Calculated properties

| crystal | symmetry | theory | calculated spin-orbit-corrected direct band-gap energy [eV] |
|---|---|---|---|
| ordered Mg0.5Zn0.5Te | Pmc2_1 | r2SCAN+rVV10 | 1.92 |